{"compound": "low-density a-InGaZnO4 (ρ = 5.53 g/cm³)", "system": "O atom (neighbours Ga at 1.82 Å (which has 4 O), Ga at 1.86 Å (5 O), Zn at 2.07 Å (5 O)), pristine structure from quench run 2, 1 eV line broadening, absolute energy scale set by the measured peak of ZnO", "method": "r²SCAN with a full core hole", "remark": "not checked against measurements; a learned potential made the glass", "σ_peak (O K-edge absorption, 1st of 2 peaks) [Mb]": 1.16, "maximum cross-section σ_max of O K-edge absorption peak 2 of 2 [Mb]": 0.48}